PBE run on HfAgGa2 (space group P4/mmm), neutral Ga vacancy, 32-atom cell finished: density of states within about 0.4 eV of the Fermi level = 0.421 states/eV per atom
HSE06@PBE run on Br1 I1 Nb1 O1 (space group C2), two-dimensional crystal, layer count 1 finished: ionization energy = 5.8 eV
GFN1-xTB (tight binding) run on Ge2 Si5 (space group Imm2) finished: calculated widest gap near the Fermi level = 0.258 eV, calculated gap between filled and empty levels = 0.258 eV
PBEsol0 run on ordered Sn₀.₁₂₅Si₀.₃₇₅Ge₀.₅ (space group C2), Fe_Si (site 2 of 3), 1 of 12 replaced finished: calculated gap between filled and empty levels = 0.000 eV, net spin moment of the cell = 2 μB, largest spin moment on one atom = 2.685 μB
LAK run on CaC2-I (space group I4/mmm), (110) surface, 10.8 Å film finished: ionization energy = 5.3 eV
PBEsol run on C2 Si1 Ti1 (space group P3m1), N_C (site 2 of 8), 1 of 24 replaced finished: substitution energy = -1.5 eV
PBEsol run on Fe1 Mn1 Te2 (space group P-3m1) finished: lattice constant a = 4.070 Å, lattice constant c = 5.213 Å, density = 8.127 g/cm³, mean distance to the nearest neighbour = 2.617 Å, shortest distance between two atoms = 2.606 Å
r2SCAN run on Al5 Zn3 (space group P2/m), Mg_Zn (next to 9 Al and 3 Zn), Mg doping level: 16.7% finished: lattice constant a = 4.892 Å, lattice constant b = 2.804 Å, lattice constant c = 9.241 Å, mean distance from the doped site to its 12 nearest neighbours = 2.843 Å, change in volume per atom = 2.604 %
PET-OMAD-S (machine-learned potential) run on Al2CS (space group R-3m), (11-20) surface, 4.8 Å film finished: surface energy = 1.7 J/m2
PBE run on Ga5 In1 S6, two-dimensional crystal (remark: doubtful) finished: ionization energy = 6.3 eV
PBEsol run on Mg2Zn4S3Te3 (space group Cm), (010) surface, 18.5 Å film finished: ionization energy = 5.3 eV
PBE+D3(BJ) run on ordered K₀.₈Na₀.₂Cl(1 0 0) surface (space group C2/m), thickness t = 12.8 Å finished: calculated band gap = 3.7 eV
PBE+D3(BJ) run on Hf3S2Se3Te (space group P3m1), As substituting for S (site 2 of 2), 1 in 8 (remark: doubtful: the average over energy may be far from the value at the Fermi level itself, and can even change the other way) finished: density of states within about 0.4 eV of the Fermi level = 0.193 states/eV per atom
PBEsol run on Cu3 Sn1 (space group P6₃/mmc) finished: density of states within about 0.4 eV of the Fermi level = 0.277 states/eV per atom
PBE run on CuPt-ordered Ga2AsSb (space group R3m) finished: energy of formation = -0.2 eV/atom
HSE06@PBE run on Al1 As1 Ga2 Sb2, (010) surface slab, t_film ≈ 9 Å, surface ∥ parent {100}_tet finished: calculated smallest direct gap = 1.355 eV
r2SCAN run on Ce1 Sn3, (111) surface slab, approx. thickness 8 Å, La instead of the outermost Ce finished: density of states within about 0.2 eV of the Fermi level = 0.732 states/eV per atom, spin polarisation near the Fermi level = 49.33 %, largest spin moment on one atom = 0.952 μB
PBEsol run on Se (space group P3121), neutral Se vacancy, under -1% of biaxial strain in the (0001) plane, 27-atom cell finished: mean outward shift of the defect site's first shell of neighbours = -0.212 Å, largest shift of a host atom = 0.252 Å
PBE run on C1 Mg1 Sn1 Te1, (11-20) surface slab, slab thickness of about 8 Å, indexed in the ordered cell, Te atoms nearest the surface replaced with Se finished: electron affinity = 4.4 eV
PBE run on HfSnO4 (space group Cmmm), (010) surface, 6.8 Å film finished: calculated band gap = 2.6 eV
PBEsol run on NiSe (space group R3m), (11-20) surface, 14.8 Å film finished: work function = 5.0 eV
PBEsol+D3(BJ) run on ZnAl2O4 spinel (space group Fd-3m), neutral O vacancy, 28-atom cell, from the pure elements (remark: doubtful: it includes the strain energy of another functional's geometry) finished: defect formation energy = 6.3 eV
WC run on Hf1 Ni2 Si2 (space group I4/mmm) finished: density of states within about 0.2 eV of the Fermi level = 0.515 states/eV per atom
r2SCAN run on L12 Au₃Ag (space group Pm-3m), Mg_Ag, 1 of 8 replaced finished: lattice constant a = 4.118 Å, mean distance from the doped site to its 12 nearest neighbours = 2.891 Å, change in volume per atom = -0.135 %